DFT results

Compound  Symmetry  System  Method  Remark  Result
La5Mg4Sr  P4/mmm  Y_La (8-fold site), 1 out of 20  DFT-r2SCAN  -  unit-cell parameter a 4.013 angstrom; c 21.32 angstrom; mean distance between the dopant and its 8 nearest neighbours 3.354 angstrom; ΔV_atom/V_atom -0.581 %
Ga2In3P4Sb  R3m  -  DFT-PBEsol  without LO-TO splitting  top zone-centre optical mode 350 cm⁻¹
AlBa2Zn  R3m  (11-20) facet, 6.7-Å-thick slab  DFT-HSE06  -  electronic density of states near the Fermi level (within about 0.2 eV) 0.874 states/eV per atom
Cu3InSe4  I-42m  (100) facet, 11.2-Å-thick slab  r2SCAN+D4  -  electron work function 5.2 eV
Co3AgCu3  Cm  -  DFT (LDA)  -  total magnetic moment per atom 0.7 Bohr magnetons per atom
Be2F5Rb  C2  -  DFT-HSE06  -  theoretical maximum gap around the Fermi energy 9.312 eV; theoretical E_gap (HOMO-LUMO) 9.312 eV
Al3RuSc3Sn2  P-62m  (10-10) facet, 18.0-Å-thick slab  HISS  -  theoretical band-gap energy 0.0 eV
As4K2Na2PdPt  C2/m  -  DFT-r2SCAN  doubtful  reciprocal of the direction-averaged inverse hole effective mass 0.519 mₑ
SrMg2SnSi  I4mm  (100) surface, 9.2 Å film  v2-sregTM  -  electronic density of states near the Fermi level (within about 0.2 eV) 0.399 states/eV per atom
ZrSiO4  I41/amd  Cr substituting for Si, 1 in 8  DFT-PBEsol  -  net magnetic moment of the simulation cell (spin only) 2 μ_B; maximum local spin moment 1.472 μ_B
CCrMn2  Cmcm  O_i[0], supercell of 24 atoms  DFT-PBEsol  -  electronic density of states near the Fermi level (within about 0.4 eV) 0.907 states/eV per atom
ordered ScSe0.5S0.5  P63/mmc  -  SevenNet-l3i5 (machine-learned potential)  -  E_form -1.8 eV/atom
Ga6LaSc  P4/mmm  Hg_Ga (next to 8 Ga and 4 La), 1 out of 24  DFT-PBEsol  -  ΔE_sub 0.3 eV
BeTe4Zn3  I-42m  Bi_Te, 1 out of 16  DFT-r2SCAN  -  unit-cell parameter a 5.978 angstrom; c 12.12 angstrom; mean distance between the dopant and its 4 nearest neighbours 2.639 angstrom; ΔV_atom/V_atom 0.364 %
Rh2Pd  I4/mmm  Ru substituting for Rh, 1 in 18  DFT (LDA)  doubtful: it includes the strain energy of another functional's geometry  ΔE_sub 0.0 eV
BiFO2Pb  P21/m  (010) facet, 7.7-Å-thick slab  HISS  -  theoretical band-gap energy 4.4 eV
AgAlTeSe  I212121  -  DFT-r2SCAN  -  atomic volume 27 Å3/atom
Al3As2P  I-4m2  (100) facet, 7.9-Å-thick slab  DFT-r2SCAN  doubtful: it includes the strain energy of another functional's geometry  surface energy σ 0.9 J/m²
CuGaPt2  P4/mmm  -  r2SCAN+SOC  -  electronic density of states near the Fermi level (within about 0.4 eV) 0.232 states/eV per atom
Ag4CdGe2S7  Cc  Sn_Ge (site 2 of 2), 1 out of 4  DFT-HSE06  doubtful: it includes the strain energy of another functional's geometry  ΔE_sub -0.1 eV
V7Co6  -  (10-11) film, about 8 Å thick, with Rh for the outermost Co  DFT-PBEsol  doubtful: the cells may differ in a second way, such as a distortion that only some of them made, so their differences needn't come from the stated change  electron work function 4.3 eV
NiPt7Si8  Pm  -  DFT-r2SCAN  -  unit-cell parameter a 5.548 angstrom; b lattice parameter 3.571 angstrom; c 11.87 angstrom
CdSn4Te5  I4/mmm  (110) surface, 9.4 Å film  DFT-PBEsol  -  electronic density of states near the Fermi level (within about 0.2 eV) 0.080 states/eV per atom
Ag7Au3Zn  P3  Au_i[0], supercell of 33 atoms  DFT (LDA)  doubtful  electronic density of states near the Fermi level (within about 0.4 eV) 0.250 states/eV per atom